First-principles data

At the r2SCAN ΔSCF on r2SCAN+rVV10 geometries level, an O atom (bonded to Mo, and to Pt of the surface) of intact adsorbed MoO2Cl2 on adsorbate-free Pt(111) (areal coverage of 0.94 per square nanometer) (remark: its lab check passed, but had no case like this; partly dissociated, with a bond stretched by over 18%) shows an O 1s core-level binding energy relative to EF (calibrated against one experimental peak) of 529.77 eV.

According to r2SCAN ΔSCF on r2SCAN+rVV10 geometries, an O atom (in C5H7O2; bonded to C, and to 2 Zn of the surface) of reacted acetylacetone (enol) (split into C5H7O2 (on Zn) and H (on O)) on wurtzite ZnO(10-10) face after fluorination to 11.9 F atoms per nm² (areal coverage of 0.75 per square nanometer) (remark: its lab check passed, but had no case like this; the surface is metastable, as it has a lower form; other products may be lower) has an O 1s binding energy (referenced to the vacuum level of the adsorbate-free surface, calibrated to one measured line) of 538.10 eV, an O 1s chemical shift referenced to the substrate's own O 1s line of 0.93 eV, an O 1s BE shift from the substrate line (initial-state part only) of 0.06 eV and a screening component of the substrate-referenced oxygen 1s binding-energy shift of 0.87 eV.

At the HSE06 ΔSCF on r2SCAN+rVV10 geometries level, a surface O atom (bonded to 2 Al, and to Al of the adsorbate; level with the adsorbate-free surface's top heavy atom; one of 2 alike) beside the adsorbed product of the step (O)2AlCl* + H2O → (O)2Al(OH)* + HCl (earlier: AlCl3 monomer binds at O-H and loses Cl as HCl, then the grafted group loses Cl as HCl to another O-H) on hydroxylated (0001) surface of α-Al2O3 with a bridging OH density of 15.3 nm⁻² (areal coverage of 0.73 per square nanometer) (remark: its lab check passed, but had no case like this; the product may have lower forms) shows an O 1s binding energy (referenced to the vacuum level of the adsorbate-free surface, calibrated to one measured line) of 534.02 eV and an O 1s chemical shift referenced to the substrate's own O 1s line of -0.14 eV.

According to r2SCAN ΔSCF on r2SCAN+rVV10 geometries, an O atom (bonded to C, and to Hf of the surface) of intact adsorbed Mo(CO)6 on clean monoclinic HfO2(001) slab (areal coverage of 0.95 per square nanometer) (remark: its lab check passed, but had no case like this; the surface is metastable, as it has a lower form; a bond of the surface opens) has an O 1s binding energy (referenced to the vacuum level of the adsorbate-free surface, calibrated to one measured line) of 538.53 eV, an O 1s chemical shift referenced to the substrate's own O 1s line of 2.49 eV, an O 1s BE shift from the substrate line (initial-state part only) of 2.12 eV and a screening component of the substrate-referenced oxygen 1s binding-energy shift of 0.37 eV.

At the r2SCAN ΔSCF on r2SCAN+rVV10 geometries level, a surface O atom (bonded to 3 Mo, and to In of the adsorbate; 0.1 Å above the adsorbate-free surface's top heavy atom; one of 2 alike) beside the adsorbed product of the step InMe3 → InMe2* + Me* on Mo(110), with half a layer of O in threefold hollows (2×1) (coverage 0.89 per nm²) (remark: its lab check passed, but had no case like this; the product may have lower forms) shows an O 1s core-level binding energy relative to EF (calibrated against one experimental peak) of 530.54 eV.

According to r2SCAN ΔSCF on r2SCAN+rVV10 geometries, an O atom (bonded to C and Zr; one of 4 alike) of intact adsorbed Zr(OiPr)4 on hydroxylated α-cristobalite SiO2(101) (single silanols, 4.9 OH/nm²) (areal coverage of 0.61 per square nanometer) (remark: its lab check passed, but had no case like this; at best metastable, as a reacted form is lower) has an O 1s binding energy (referenced to the vacuum level of the adsorbate-free surface, calibrated to one measured line) of 536.14 eV, an O 1s chemical shift referenced to the substrate's own O 1s line of -1.83 eV, an O 1s BE shift from the substrate line (initial-state part only) of -1.07 eV and a screening component of the substrate-referenced oxygen 1s binding-energy shift of -0.76 eV.

At the HSE06 ΔSCF on r2SCAN+rVV10 geometries level, an O atom (bonded to O, and to N of the surface) of intact adsorbed O3 on bare (10-10) face of GaN (areal coverage of 1.01 per square nanometer) (remark: its lab check passed, but had no case like this; at best metastable, as a reacted form is lower; less sure, as electrons probably drifted into a level that the hole pulls down) shows an O 1s binding energy (referenced to the vacuum level of the adsorbate-free surface, calibrated to one measured line) of 538.04 eV.

According to PBEsol ΔSCF on r2SCAN+rVV10 geometries, an O atom (in C5MoO5; bonded to C, and to Si of the surface; O-C 1.27 Å, O-surface Si 1.84 Å) of reacted Mo(CO)6 (split into C5MoO5 (on N and Si) and CO (on N and Si)) on bare (0001)-oriented β-Si3N4 surface (areal coverage of 0.67 per square nanometer) (remark: its lab check passed, but had no case like this; the surface is metastable, as it has a lower form; other products may be lower) has an O 1s binding energy (referenced to the vacuum level of the adsorbate-free surface, calibrated to one measured line) of 538.38 eV.

According to RPBE ΔSCF on r2SCAN+rVV10 geometries, an O atom (in C2H5O; bonded to C, and to 3 Ti of the surface) of reacted EtOH (split into C2H5O (on Ti) and H (on Ti)) on adsorbate-free Ti(0001) (areal coverage of 0.84 per square nanometer) (remark: its lab check passed, but had no case like this; other products may be lower) has an O 1s core-level binding energy relative to EF (calibrated against one experimental peak) of 532.29 eV.

At the r2SCAN ΔSCF on r2SCAN+rVV10 geometries level, a surface O atom (bonded to 2 Ga, and to Ti of the adsorbate; 1.6 Å below the adsorbate-free surface's top heavy atom) beside the adsorbed product of the step O-H* + Ti(NMe2)4 → O-Ti(NMe2)3* + HNMe2 on hydroxylated β-Ga2O3(010), with 5.8 terminal OH and 5.8 bridging OH per nm² (coverage 0.73 per nm²) (remark: its lab check passed, but had no case like this; the product may have lower forms) shows an O 1s binding energy (referenced to the vacuum level of the adsorbate-free surface, calibrated to one measured line) of 535.03 eV, an O 1s chemical shift referenced to the substrate's own O 1s line of -0.71 eV, an O 1s BE shift from the substrate line (initial-state part only) of -0.49 eV and a screening component of the substrate-referenced oxygen 1s binding-energy shift of -0.22 eV.

At the HSE06 ΔSCF on r2SCAN+rVV10 geometries level, an O atom (bonded to C, and to Cu of the surface) of intact adsorbed HCOOH on bare (111) face of Cu2O (areal coverage of 0.81 per square nanometer) (remark: its lab check passed, but had no case like this; another termination may be more stable; the surface is metastable, as it has a lower form; partly dissociated, with a bond stretched by over 18%; includes a rearrangement of the slab) shows an O 1s binding energy (referenced to the vacuum level of the adsorbate-free surface, calibrated to one measured line) of 537.78 eV and an O 1s chemical shift referenced to the substrate's own O 1s line of 2.11 eV.

At the r2SCAN ΔSCF on r2SCAN+rVV10 geometries level, an O atom (in OH; bonded to H, and to 2 Si of the surface) of reacted H2O2 (split into 2 × OH (on Si)) on dimerized (100) surface of Si0.5Ge0.5 with (2×1) periodicity and one chlorine atom adsorbed on each dimer atom (areal coverage of 0.82 per square nanometer) (remark: one random arrangement of the alloy; other products may be lower) shows an O 1s binding energy (referenced to the vacuum level of the adsorbate-free surface, calibrated to one measured line) of 538.49 eV.

At the PBEsol ΔSCF on r2SCAN+rVV10 geometries level, an O atom (bonded to C, and to 2 La of the surface) of intact adsorbed acetic acid on hydroxyl-covered hexagonal La2O3(0001) bearing 10.0 OH groups per square nanometer (areal coverage of 0.83 per square nanometer) (remark: its lab check passed, but had no case like this; one of several forms of this termination; the surface is metastable, as it has a lower form; at best metastable, as a reacted form is lower; a bond of the surface opens; a little less sure, as it converged slowly) shows an O 1s binding energy (referenced to the vacuum level of the adsorbate-free surface, calibrated to one measured line) of 534.35 eV.

At the r2SCAN ΔSCF on r2SCAN+rVV10 geometries level, an O atom (in Cl2MoO2; bonded to Mo, and to Sn of the surface) of reacted MoO2Cl2 (turned into Cl2FMoO2 (with F from the slab, on F and Sn)) on fluorinated (110) face of rutile-phase SnO2 carrying 4.7 terminal and 4.7 bridging fluorine atoms per square nanometer (areal coverage of 0.78 per square nanometer) (remark: its lab check passed, but had no case like this; other products may be lower) shows an O 1s binding energy (referenced to the vacuum level of the adsorbate-free surface, calibrated to one measured line) of 537.15 eV, an O 1s chemical shift referenced to the substrate's own O 1s line of -1.50 eV, an O 1s BE shift from the substrate line (initial-state part only) of -1.35 eV and a screening component of the substrate-referenced oxygen 1s binding-energy shift of -0.15 eV.

According to HSE06 ΔSCF on r2SCAN+rVV10 geometries, an O atom (in C4H10AlO; bonded to C and Al) of the adsorbed product of the step Ge-H* + AlMe2(OiPr) → Ge-AlMe(OiPr)* + CH4 on Ge(100)-(2×1), with one H on each dimer atom (coverage 0.78 per nm²) (remark: its lab check passed, but had no case like this; the product may have lower forms) has an O 1s binding energy (referenced to the vacuum level of the adsorbate-free surface, calibrated to one measured line) of 535.72 eV.

According to r2SCAN ΔSCF on r2SCAN+rVV10 geometries, a surface O atom (bonded to Ga, and to Si of the adsorbate; 0.4 Å above the adsorbate-free surface's top heavy atom) beside the adsorbed product of the step O-SiHCl2* + H2O → O-SiHCl(OH)* + HCl (earlier: SiHCl3 binds at O-H and loses Cl as HCl) on amorphous InGaZnO4 surface with OH at an areal density of 6.9 nm⁻² (areal coverage of 0.86 per square nanometer) (remark: its lab check passed, but had no case like this; one small patch, and a learned potential made the glass; the surface is metastable, as it has a lower form; the product may have lower forms) has an O 1s binding energy (referenced to the vacuum level of the adsorbate-free surface, calibrated to one measured line) of 536.11 eV, an O 1s chemical shift referenced to the substrate's own O 1s line of 1.56 eV, an O 1s BE shift from the substrate line (initial-state part only) of 0.30 eV and a screening component of the substrate-referenced oxygen 1s binding-energy shift of 1.26 eV.

At the PBEsol ΔSCF on r2SCAN geometries level, an O atom (bonded to 1 Ti at 1.92 Å and 2 Zr at 2.00 to 2.06 Å; 2.5 Å from the defect's centre; 1.9 Å into the orthorhombic Hf0.5Zr0.5O2 from the electrode's outer plane that the polarization points away from) at interstitial N (1.4 Å outside the electrode's outer plane that the polarization points away from) in a stack of orthorhombic Hf0.5Zr0.5O2 between TiN(111) electrodes with 5.6 more O per nm² (remark: atoms' shifts narrowly missed their lab check; one small model of the interface; the oxide has a head-to-head domain wall; includes a wider rearrangement of the stack; atoms move off their sites; the oxide's binding energies are probably too high) shows an O 1s BE (vs. EF, calibrated to one measured line) of 530.18 eV.

According to r2SCAN ΔSCF on r2SCAN+rVV10 geometries, an O atom (bonded to 2 Si of the surface) of reacted N2O (split into N2 (with no bond to the surface) and O (on Si)) on Si(100)-(2×1), with one NH2 and one H on each dimer, and every NH2 on the same side of the row (coverage 0.85 per nm²) (remark: other products may be lower) has an O 1s binding energy (referenced to the vacuum level of the adsorbate-free surface, calibrated to one measured line) of 535.39 eV.

At the r2SCAN ΔSCF on r2SCAN+rVV10 geometries level, a surface O atom (bonded to H and Al; accepting an H bond from O, donating an H bond to O; level with the adsorbate-free surface's top heavy atom) beside intact adsorbed H2O on (0001) face of AlN with three quarters of its outermost aluminum atoms bound to OH and the remainder to H2O (areal coverage of 1.00 per square nanometer) (remark: its lab check passed, but had no case like this; the slab has an unscreened polarization field; the surface is metastable, as it has a lower form; the slab's own field lowers the top's lines by roughly 0.55 eV against the substrate's) shows an O 1s binding energy (referenced to the vacuum level of the adsorbate-free surface, calibrated to one measured line) of 536.52 eV.

According to PBEsol ΔSCF on r2SCAN+rVV10 geometries, a surface O atom (bonded to H and Zr, and to Hf of the adsorbate; 0.4 Å above the adsorbate-free surface's top heavy atom) beside intact adsorbed HfCp(NMe2)3 on hydroxylated (-111) surface of monoclinic ZrO2 with 4.5 bridging OH groups per nm² (areal coverage of 0.75 per square nanometer) (remark: its lab check passed, but had no case like this; partly dissociated, with a bond stretched by over 18%; at best metastable, as a reacted form is lower; a bond of the surface opens) has an O 1s binding energy (referenced to the vacuum level of the adsorbate-free surface, calibrated to one measured line) of 536.03 eV and an O 1s chemical shift referenced to the substrate's own O 1s line of 1.20 eV.

At the PBEsol ΔSCF on r2SCAN+rVV10 geometries level, an O atom (in CO; bonded to C; O-C 1.21 Å) of the adsorbed product of the step Co(C5H5)(CO)* → Co(C5H5)* + CO* (earlier: CoCp(CO)2 dissociates at its bond to CO) on adsorbate-free Al(111) (areal coverage of 0.91 per square nanometer) (remark: its lab check passed, but had no case like this; the product may have lower forms) shows an O 1s core-level binding energy relative to EF (calibrated against one experimental peak) of 530.35 eV.

At the r2SCAN ΔSCF on r2SCAN+rVV10 geometries level, a surface O atom (bonded to 3 Ti, and to Hf of the adsorbate; 0.2 Å above the adsorbate-free surface's top heavy atom) beside reacted Hf(NMe2)4 (turned into C8H27HfN4 (with H3 from the slab, on O)) on O/TiN(111) (1 ML in bulk-continuation N sites, 1/3 of the O present as OH) (areal coverage of 0.62 per square nanometer) (remark: its lab check passed, but had no case like this; an idealized termination; other products may be lower; the hole is probably overscreened in this small cell) shows an O 1s core-level binding energy relative to EF (calibrated against one experimental peak) of 531.38 eV.

At the HSE06 ΔSCF on r2SCAN+rVV10 geometries level, a surface O atom (bonded to 2 Mg, and to Ti of the adsorbate; 0.7 Å above the adsorbate-free surface's top heavy atom) beside the adsorbed product of the step TiCl4 → TiCl3* + Cl* on bare (100) face of MgO (areal coverage of 0.71 per square nanometer) (remark: its lab check passed, but had no case like this; the product may have lower forms) shows an O 1s binding energy (referenced to the vacuum level of the adsorbate-free surface, calibrated to one measured line) of 534.17 eV and an O 1s chemical shift referenced to the substrate's own O 1s line of 0.48 eV.

According to HSE06 ΔSCF on r2SCAN+rVV10 geometries, an O atom (in CH3O; bonded to C, and to Si of the surface) of reacted MeOH (split into CH3O (on Si) and H (on C)) on bare (11-20) face of 4H-SiC (areal coverage of 0.93 per square nanometer) (remark: other products may be lower) has an O 1s binding energy (referenced to the vacuum level of the adsorbate-free surface, calibrated to one measured line) of 536.57 eV.

At the r2SCAN ΔSCF on r2SCAN+rVV10 geometries level, an O atom (bonded to H and C, and to Ta of the surface) of intact adsorbed EtOH on amorphous Ta2O5 surface with OH at an areal density of 4.7 nm⁻² (areal coverage of 0.79 per square nanometer) (remark: its lab check passed, but had no case like this; one small patch, and a learned potential made the glass; the surface is metastable, as it has a lower form) shows an O 1s binding energy (referenced to the vacuum level of the adsorbate-free surface, calibrated to one measured line) of 538.42 eV, an O 1s chemical shift referenced to the substrate's own O 1s line of 3.19 eV, an O 1s BE shift from the substrate line (initial-state part only) of 1.69 eV and a screening component of the substrate-referenced oxygen 1s binding-energy shift of 1.50 eV.

At the PBEsol ΔSCF on r2SCAN+rVV10 geometries level, an O atom (in C12H9Co2O6; bonded to C; O-C 1.14 Å; one of 2 alike) of reacted dicobalt hexacarbonyl tert-butylacetylene (split into C12H9Co2O6 (on O and Ru) and H (on Ru)) on Ru(0001) with one hcp-bound O atom per four top-layer Ru atoms (2×2 periodicity) (areal coverage of 0.57 per square nanometer) (remark: its lab check passed, but had no case like this; other products may be lower) shows an O 1s core-level binding energy relative to EF (calibrated against one experimental peak) of 532.54 eV.